1. cubic FeCoAlGe in F-43m: r²SCAN+SOC Fe orbital moment for magnetization along the c axis 0.019 μ_B, Co orbital moment for magnetization along the c axis 0.020 μ_B, orbital magnetic moment of iron with spins along the a axis 0.026 μ_B, orbital magnetic moment of cobalt with spins along the a axis 0.025 μ_B
2. orthorhombic RbZrVF7 in Cmcm: r²SCAN+SOC V orbital moment for magnetization along the c axis -0.033 μ_B
3. trigonal CsYMnCl6 in P312: r²SCAN+SOC Mn orbital moment for magnetization along the c axis 0.004 μ_B, Mn orbital magnetic moment (spin quantization axis along [1 −1 0]) 0.004 μ_B
4. trigonal InCrTe2 in P-3m1: r²SCAN+SOC Cr orbital moment for magnetization along the c axis 0.025 μ_B, orbital magnetic moment of chromium with spins along the a axis 0.015 μ_B, orbital magnetic moment of tellurium with spins along the a axis 0.015 μ_B
5. monoclinic FeIr2Pt in P2/m: r²SCAN+SOC m_orb(Fe) for M ∥ [0.16 0 1] 0.063 μ_B, m_orb(Pt) for M ∥ [0.16 0 1] 0.033 μ_B, Fe orbital magnetic moment (spin quantization axis along b) 0.090 μ_B, Pt orbital magnetic moment (spin quantization axis along b) 0.015 μ_B
6. monoclinic CsMnMo2O8 in C2/m: r²SCAN+SOC m_orb(Mn) for M ∥ [−0.21 1 0.67] -0.006 μ_B
7. trigonal CsFe(SO4)2 in P-3m1: r²SCAN+SOC orbital magnetic moment of iron with spins along the a axis 0.014 μ_B, m_orb(Fe) for M ∥ [0.27 0.54 1] 0.015 μ_B
8. tetragonal Ti3CoIr2 in P4/mmm: r²SCAN+SOC Co orbital magnetic moment (spin quantization axis along [110]) 0.044 μ_B, Ir orbital magnetic moment (spin quantization axis along [110]) 0.011 μ_B
9. tetragonal NiPd5P in P4/mmm: r²SCAN+SOC Ni orbital magnetic moment (spin quantization axis along b) 0.084 μ_B, Ni orbital moment for magnetization along the c axis 0.086 μ_B
10. hexagonal Sc3Co2IrSn3 in P-62m: r²SCAN+SOC Sc orbital moment for magnetization along the c axis 0.001 μ_B, Co orbital moment for magnetization along the c axis 0.078 μ_B, Ir orbital moment for magnetization along the c axis -0.001 μ_B, Sc orbital magnetic moment (spin quantization axis along [120]) -0.005 μ_B
11. monoclinic CuFeSe4 in P2_1/c: r²SCAN+SOC m_orb(Fe) for M ∥ [1 0 −0.23] 0.078 μ_B
12. tetragonal Cs2MnF5 in P4/mmm: r²SCAN+SOC orbital magnetic moment of manganese with spins along the a axis -0.003 μ_B